Simulation summary

With DFT (r2SCAN), we obtain for an O atom (bonded to 2 Ga and 1 Zn; 2.77 Å from the defect) at interstitial H (charge +1; as a hydroxyl; nearest metals Zn at 2.3 Å, Ga at 2.4 Å, Zn at 2.5 Å, Ga at 2.7 Å and Ga at 3.2 Å) in amorphous Ga-Zn mixed oxide with a molar Ga-to-Zn ratio of 2:1 (remark: not checked against measurements; a learned potential made the glass; includes a lasting rearrangement of the glass; without the cell's charged background, about 0.2 eV higher per unit of positive charge; with the core hole its sign may differ) a ΔEB(O 1s, initial state) with respect to the pristine-film O average of 0.39 eV and an initial-state chemical shift of the O 1s XPS binding energy from the same atom's defect-free value of -0.05 eV.
Calculations on an O atom (bonded to 2 Ga and 1 Zn; 3.11 Å from the defect) at interstitial H (charge -1; as a hydroxyl; nearest metals Ga at 2.3 Å, Zn at 2.4 Å, Zn at 2.6 Å, Zn at 2.7 Å and Zn at 2.9 Å) in amorphous Ga-Zn oxide (Ga:Zn = 1:1) with DFT (r2SCAN) (remark: not checked against measurements; a learned potential made the glass; metals trap two of the electrons; without the cell's charged background, about 0.2 eV higher per unit of positive charge; with the core hole its sign may differ) yield a ΔEB(O 1s, initial state) with respect to the pristine-film O average of -0.04 eV and an initial-state chemical shift of the O 1s XPS binding energy from the same atom's defect-free value of -0.12 eV.